First-principles data

| compound | symmetry | case | theory | remark | result |
|---|---|---|---|---|---|
| cotunnite-type lead bromide | - | at 6 GPa | PET-OMAD-S (machine-learned potential) | - | incompressibility 60 GPa |
| orthorhombic CsRbNa2Ti2O6 | Amm2, #38 | +1.2% uniaxial strain along [100] | PBEsol | without LO-TO splitting | top zone-centre optical mode 801 cm⁻¹ |
| hexagonal NaPbSb | P6_3mc, #186 | - | PBEsol | - | softest optical mode frequency at q = 0 (negative if unstable) 31.98 cm⁻¹ |
| triclinic GaBr2I | P-1, #2 | at 2 GPa | BEEF-vdW | - | softest optical mode frequency at q = 0 (negative if unstable) 21.83 cm⁻¹ |
| Lu2IClBr4 | P1 | - | HSE06+D3(BJ) | - | formation energy -2.2 eV per atom |
| trigonal zinc oxide | P3m1, #156 | -1.2% biaxial strain in the (0001) plane | PBEsol | - | softest optical mode frequency at q = 0 (negative if unstable) 53.61 cm⁻¹ |
| GePb3C3Sn | Pmm2 | - | r2SCAN+rVV10 | - | density of states N(E) averaged over approximately EF ± 0.2 eV 0.154 states/eV per atom |
| tetragonal Hf2GeN4 | I-42d, #122 | - | PBEsol | - | hole effective mass (harmonic mean over directions) 0.713 mₑ; Hill shear modulus 75.94 GPa; VRH Young's modulus 197.2 GPa; maximum phonon frequency at Γ (simulation cell) 777.1 cm⁻¹; polycrystalline Poisson's ratio ν (Hill average) 0.298; longitudinal wave speed cL in a polycrystal 5.372 km/s |
| hexagonal tungsten monohydride | P6_3/mmc, #194 | -4.5% biaxial strain in the (0001) plane | HSE06 | - | softest optical mode frequency at q = 0 (negative if unstable) 154.9 cm⁻¹ |
| orthorhombic W2Co3Al | Cmmm, #65 | - | OFR2 | doubtful: it includes the strain energy of another functional's geometry | formation energy -0.1 eV per atom |
| orthorhombic Ni2CuAl3 | Cmmm, #65 | - | EAM (force field) | - | average volume per atom 14 Å3/atom |
| monoclinic TlSbF4 | C2, #5 | -1% biaxial strain in the (001) plane | r2SCAN | - | ΔE vs. the undeformed cell 0.303 meV per atom; ⟨σ∥⟩ (tension positive) -0.250 GPa |
| orthorhombic Sc2SSe2 | Immm, #71 | +3% biaxial strain in the (001) plane | PET-OMat-S+D3(BJ) (machine-learned potential) | - | ΔE vs. the undeformed cell 19.17 meV per atom; ⟨σ∥⟩ (tension positive) 4.347 GPa |
| SrAuH3 | R3m | on the lattice of BaAuH3 | HSE06 | - | computed E_gap 2.0 eV |
| rhombohedral SrLaNO | R3m, #160 | - | RS-DDH | - | computed E_gap 3.0 eV |
| monoclinic SnTeS4 | C2/m, #12 | - | HSE06+D3 | - | average volume per atom 24 Å3/atom |
| monoclinic SnSbTe3 | P2_1/m, #11 | on the lattice of GeSbTe3 | r2SCAN+rVV10 | - | softest optical mode frequency at q = 0 (negative if unstable) 35.90 cm⁻¹ |
| tetragonal FeRh2In | P4/mmm, #123 | - | LDA | - | density of states N(E) averaged over approximately EF ± 0.2 eV 1.032 states/eV per atom; mean Fermi velocity ⟨vF⟩ 2.009 10⁵ m/s; spin polarization near the Fermi level -72.03 %; maximum atom-resolved spin moment 3.053 μB |
| ScZrN | P-6m2 | - | r2SCAN+D3(BJ)-ATM | - | density of states N(E) averaged over approximately EF ± 0.2 eV 0.332 states/eV per atom |
| trigonal Fe2Al3 | P-3m1, #164 | - | r2SCAN | not the ground state | density of states N(E) averaged over approximately EF ± 0.2 eV 0.414 states/eV per atom; spin polarization near the Fermi level -43.19 %; maximum atom-resolved spin moment 2.322 μB |
| Si2Se3S | C2 | - | PET-OMAD-S+D3(BJ) (machine-learned potential) | doubtful: it relaxed to a cell whose proportions differ from the given one's by over 8% | Hill shear modulus 19.87 GPa; VRH Young's modulus 48.39 GPa; maximum phonon frequency at Γ (simulation cell) 504.1 cm⁻¹; mixing enthalpy with respect to I-42d SiS2 and I-42d SiSe2 5.400 meV per atom; polycrystalline Poisson's ratio ν (Hill average) 0.218; longitudinal wave speed cL in a polycrystal 3.708 km/s |
| orthorhombic Zn2HfO4 | Imma, #74 | - | PET-MAD-S 1.6 (machine-learned potential) | - | softest optical mode frequency at q = 0 (negative if unstable) 40.11 cm⁻¹; direction-averaged lattice contribution to the thermal conductivity at 300 K 5.168 W m-1 K-1; mean κ_lat of the monoisotopic crystal at T = 300 K 5.208 W m-1 K-1 |
| orthorhombic Mg2PdO4 | Cmmm, #65 | - | PBEsol | - | transverse wave speed cT in a polycrystalline solid 3.893 km/s; Debye temperature ΘD from the average sound velocity 579.8 K |
| tetragonal HfZrGe2O8 | I-4, #82 | - | PBEsol | - | transverse wave speed cT in a polycrystalline solid 3.623 km/s; Debye temperature ΘD from the average sound velocity 555.0 K |